## substitutional Zn on Sc sites at the Σ5 (310)[001] STGB in L1₂ Al3Sc, 0.95 solute atoms per nm²
PBEsol results
remark: not checked against measurements
segregation energy from the same sort of site in bulk Al3Sc (negative if bound) (most stable site): -0.95 eV